revPBE run on EuTlSSe (R3m) (remark: doubtful) finished: density of states within about 0.2 eV of the Fermi level = 1.041 states/eV per atom, spin polarisation near the Fermi level = 85.06 %
r²SCAN run on Ni3Cu3Sn2 (R-3m), at 10 GPa finished: density of states within about 0.2 eV of the Fermi level = 0.383 states/eV per atom
GGA-PBEsol run on In2GaAs2Sb (P3m1), in the In2GaP2Sb lattice finished: density of states within about 0.2 eV of the Fermi level = 0.063 states/eV per atom
GGA-PBE run on HfTi2N3 (P-3m1) finished: density of states within about 0.2 eV of the Fermi level = 0.344 states/eV per atom
SCAN run on Ni3Pd (P6_3/mmc) finished: density of states within about 0.2 eV of the Fermi level = 0.769 states/eV per atom, spin polarisation near the Fermi level = -63.83 %, largest spin moment on one atom = 0.952 μB
LDA run on TiCu (R-3m) finished: density of states within about 0.2 eV of the Fermi level = 1.011 states/eV per atom
LDA run on NbTeF2 (P4/mmm), +3.6% biaxial strain in the (001) plane, other dimensions held finished: density of states within about 0.2 eV of the Fermi level = 0.594 states/eV per atom, mean Fermi velocity = 4.466 10⁵ m/s, energy relative to the unstrained cell = 39.06 meV/atom, mean in-plane stress, positive in tension = 7.664 GPa
MS2 run on CuNiSe2 (P3m1) finished: density of states within about 0.2 eV of the Fermi level = 0.909 states/eV per atom, mean Fermi velocity = 3.857 10⁵ m/s
GGA-PBEsol run on In2AlNSb2 (I-4m2), ε_biax = -2% in the (001) plane finished: density of states within about 0.2 eV of the Fermi level = 0.331 states/eV per atom, mean in-plane stress, positive in tension = -0.657 GPa
GGA-PBE run on epsilon-Ag3Sn (Pmmn) finished: density of states within about 0.2 eV of the Fermi level = 0.294 states/eV per atom
GGA-PBEsol run on ordered Ni2Ge0.5Si0.5 (P-6m2), external pressure of 2.5 GPa finished: density of states within about 0.2 eV of the Fermi level = 0.570 states/eV per atom
r²SCAN run on TiNbO4 (Cmmm), under +3.38% shear between [010] and [001] finished: density of states within about 0.2 eV of the Fermi level = 0.584 states/eV per atom